Computed values

Q: What does r²SCAN+rVV10 give for an inhibitor layer of CF3COOH (bound by CF3COOH + OH* → C2O2F3* + H2O) on amorphous Al2O3 with 7.2 OH per nm² (1.11 nm² cell, 0.9 molecules per nm²) (remark: one patch of a glass that a learned potential made; the slab has a lower form)?
A: The mean oxygen-aluminum bond length to the surface is 2.06 Å, the mean Bader charge summed over the atoms of a molecule's largest adsorbed fragment is -0.92 e and the difference in cell dipole moment, inhibited minus uninhibited surface (positive if its positive end points outward) is 0.01 e Å.